DFT results

Within DFT-r2SCAN, cubic Al<sub>7</sub>Ni<sub>3</sub> (111) (Im-3m, No. 229) (terminated by Al over Ni<sub>3</sub>Al<sub>3</sub>) is found to have a tensile surface stress averaged over directions of 0.4 N/m.
rhombohedral CdInPS (11-20) (R3m, No. 160) (terminated by CdInPS over CdInPS, from the bulk band edges) was studied in r2SCAN+rVV10, where its ionization energy equals 5.65 eV.
Within DFT-HSE06, magnesium-site lithium (Li<sub>Mg</sub>) in tetragonal BaMgO<sub>2</sub> (P4/nmm, No. 129) (remark: further charges may be stable) is found to have a transition level above valence band (+1/0) of 0.27 eV, a transition level below conduction band (+1/0) of 3.91 eV, a transition level above valence band (0/-1) of 0.78 eV and a transition level below conduction band (0/-1) of 3.41 eV.
Within DFT-HSE06, cadmium-site indium (In<sub>Cd</sub>) in rhombohedral ordered Mg<sub>0.5</sub>Cd<sub>0.5</sub>Te<sub>0.5</sub>Se<sub>0.5</sub> (R3m, No. 160) (remark: further charges may be stable) is found to have a transition level above valence band (+1/-1) of 1.79 eV and a transition level below conduction band (+1/-1) of 0.04 eV.
tetragonal BaP<sub>4</sub>Pd<sub>2</sub> (101) (I4/mmm, No. 139) (terminated by a half-occupied layer of Ba over Pd) was studied in DFT-r2SCAN, where its outer atoms move out from slab middle (Ba) equals -0.41 Å.
A random alloy of WS0.5Se1.5 (P63/mmc) was studied in DFT-HSE06, where its calculated band gap equals 1.52 eV.
Within r2SCAN+rVV10, a neutral nickel monovacancy (V<sub>Ni</sub>) in monoclinic nickel phosphorus trisulfide (C2/m, No. 12) (Ni-rich) is found to have a formation energy of 2.59 eV.
heterosite iron phosphate (101) (terminated by 2 O over O, from the bulk band edges) was studied in r2SCAN+U, where its ionization energy equals 8.41 eV.